Simulation summary

compound & space group & theory & calculated smallest direct gap [eV] \\
\hline
GeSbO2I & I4mm & HSE06 & 2.664 \\
NaBaHgSb & F$\bar{4}$3m & HSE06 & 1.348 \\
Sn$_3$Si$_5$ & P$\bar{4}$3m & LDA & 0.613 \\
Pb$_3$CdS$_4$ & C2/m & r²SCAN & 1.438 \\